| Formula | Symmetry | Case | Method | Result |
|---|---|---|---|---|
| TaCd3 | Pm-3m | +1% biaxial strain in the (001) plane, other dimensions held | DFT (r2SCAN) | average nearest-neighbor distance ⟨dNN⟩ 3.030 angstrom; minimum first-shell distance around Cd 3.030 angstrom; first-shell Cd bond distance (max.) 3.045 angstrom |
| lutetium monosulfide (LuS) | Fm-3m | on the lattice of YS | DFT-PBE | average nearest-neighbor distance ⟨dNN⟩ 2.760 angstrom; average of the 6 shortest interatomic distances from the Lu site 2.760 angstrom |
| lead(II) titanate (PbTiO3) | Amm2 | -3% biaxial strain in the (100) plane, other dimensions held | DFT-PBE | average nearest-neighbor distance ⟨dNN⟩ 1.997 angstrom; minimum first-shell distance around Pb 2.482 angstrom; first-shell Pb bond distance (max.) 2.622 angstrom |
| ZrRu3C | Pm-3m | +3% shear strain between [001] and [110] | DFT-PBE | average nearest-neighbor distance ⟨dNN⟩ 2.208 angstrom; minimum first-shell distance around Zr 2.862 angstrom; first-shell Zr bond distance (max.) 2.923 angstrom |
| Ti2ZrCN2 | P3m1 | +2% uniaxial strain along [1-100], other dimensions held | DFT (r2SCAN) | average nearest-neighbor distance ⟨dNN⟩ 2.178 angstrom; minimum first-shell distance around C 2.167 angstrom; first-shell C bond distance (max.) 2.281 angstrom |
| PbSi5C5Sn | Cm | on the lattice of GeSi5C5Sn | DFT-PBEsol | average nearest-neighbor distance ⟨dNN⟩ 1.943 angstrom; average of the 4 shortest interatomic distances from the Pb site 2.412 angstrom |
| ordered W0.5Mo0.5S1.5Te0.5 | P3m1 | +1.5% shear strain between [1-100] and [0001] | PBE+D3(BJ) | average nearest-neighbor distance ⟨dNN⟩ 2.460 angstrom; minimum first-shell distance around Mo 2.396 angstrom; first-shell Mo bond distance (max.) 2.702 angstrom |
| MgCd2SnO4 | Amm2 | +2% uniaxial strain along [010], other dimensions held | r²SCAN+D3(BJ) | average nearest-neighbor distance ⟨dNN⟩ 2.055 angstrom; minimum first-shell distance around Mg 1.955 angstrom; first-shell Mg bond distance (max.) 2.046 angstrom |
| ordered Mo0.5W0.5Te2 | - | two-dimensional crystal, -0.75% biaxial strain in its plane | DFT (LDA) | average nearest-neighbor distance ⟨dNN⟩ 2.692 angstrom; z_max − z_min of the atomic positions 3.628 angstrom; minimum first-shell distance around W 2.695 angstrom; first-shell W bond distance (max.) 2.697 angstrom |
| NbWS2Se2 | - | sheet, +0.75% biaxial strain in its plane | DFT-PBE | average nearest-neighbor distance ⟨dNN⟩ 2.489 angstrom; z_max − z_min of the atomic positions 3.491 angstrom; minimum first-shell distance around S 2.399 angstrom; first-shell S bond distance (max.) 2.547 angstrom |
| copper thiogallate (CuGaS2) | P4/mmm | on the lattice of CuGaSe2 | DFT-PBEsol | average nearest-neighbor distance ⟨dNN⟩ 2.592 angstrom; average of the 6 shortest interatomic distances from the S site 2.615 angstrom |
| Mo2Ni | P-3m1 | on the lattice of Ru2Ni | DFT-PBEsol | average nearest-neighbor distance ⟨dNN⟩ 2.503 angstrom; average of the 12 shortest interatomic distances from the Mo site 2.634 angstrom |